First-principles data

Task: estimate the DFT (PBEsol) result for B(C) in B3 TiC (1 in 16).
Answer: calculated gap between filled and empty levels 0.000 eV

Q: What does DFT (PBE) give for In substituting for Ge (site 5 of 5) in Ge5Si7 (P1) (1 in 10)?
A: The calculated gap between filled and empty levels is 0.000 eV.